Computed values

UAuSb<sub>2</sub> (space group No. 129) / DFT (LDA) (remark: not the ground state) / calculated band gap: 0.00 eV
Y<sub>4</sub>SnTe<sub>4</sub> (space group No. 12), -0.75% biaxial strain in the (100) plane / DFT-r2SCAN / density of states N(E) averaged over approximately E<sub>F</sub> ± 0.2 eV: 0.073 states/eV per atom / E<sub>strained</sub> − E<sub>unstrained</sub>: 0.937 meV atom⁻¹ / average in-plane normal stress (+ tensile, − compressive): -0.571 GPa
CaCuTe<sub>2</sub> (space group No. 123), on the lattice of CaAgTe2 / WC / density of states N(E) averaged over approximately E<sub>F</sub> ± 0.2 eV: 0.601 states/eV per atom / mean Fermi speed: 4.462 10⁵ m/s
Cu<sub>6</sub>GaSb (space group No. 25), at 15 GPa / DFT-r2SCAN / V/N: 12.1 A^3/atom
CaCoNiPb<sub>2</sub> (space group No. 131) / DFT-HSE06 / density of states N(E) averaged over approximately E<sub>F</sub> ± 0.2 eV: 0.412 states/eV per atom / spin polarisation near the Fermi level: -2.23 % / largest atomic spin magnetic moment: 1.942 Bohr magnetons
In<sub>3</sub>GaSe<sub>4</sub> (space group No. 160), -1% biaxial strain in the (0001) plane / HSE06+D3 / V/N: 28.8 A^3/atom
Ga<sub>2</sub>S<sub>2</sub>Te (space group No. 166), -2% biaxial strain in the (0001) plane / rev-vdW-DF2 / density of states N(E) averaged over approximately E<sub>F</sub> ± 0.2 eV: 0.261 states/eV per atom / E<sub>strained</sub> − E<sub>unstrained</sub>: 8.870 meV atom⁻¹ / average in-plane normal stress (+ tensile, − compressive): -3.078 GPa
GeZrTi2O8 (space group P422), on the lattice of HfZrTi2O8 / DFT-HSE06 / calculated band gap: 1.64 eV
NaAuH<sub>2</sub>S<sub>2</sub> (space group No. 6) / GW (G0W0@PBEsol) / calculated band gap: 2.12 eV
Sr<sub>2</sub>CuPd<sub>3</sub>P<sub>4</sub> (space group No. 115), on the lattice of Sr2CuNi3P4 / DFT-HSE06 / density of states N(E) averaged over approximately E<sub>F</sub> ± 0.2 eV: 0.259 states/eV per atom
NaHg<sub>2</sub>GaS<sub>4</sub> (space group No. 42) / GW (G0W0@HSE06) / calculated band gap: 2.02 eV
calcium ferrite-type CaAl<sub>2</sub>O<sub>4</sub> (space group No. 62) / GLLB-SC / CBM effective mass: 0.92 mₑ
BaPd<sub>4</sub>O<sub>8</sub> (space group No. 166), on the lattice of BaNi4O8 / DFT-HSE06 (remark: doubtful: a missing or small moment may come from starting with too little spin, or none) / calculated band gap: 0.00 eV
Co<sub>2</sub>NiGa<sub>3</sub> (space group No. 123) / DFT-HSE06 / density of states N(E) averaged over approximately E<sub>F</sub> ± 0.2 eV: 0.166 states/eV per atom
Zr<sub>3</sub>Co<sub>4</sub>Si<sub>4</sub> (space group No. 71), -1.6% biaxial strain in the (001) plane / PET-MAD-S 1.6 (machine-learned potential) / E<sub>strained</sub> − E<sub>unstrained</sub>: 8.421 meV atom⁻¹ / average in-plane normal stress (+ tensile, − compressive): -6.212 GPa
ScSb (space group No. 194), started as NiAs type / vdW-DF2 / compression modulus: 56 GPa [experiment: ScSb (Fm-3m): bulk modulus 58 GPa]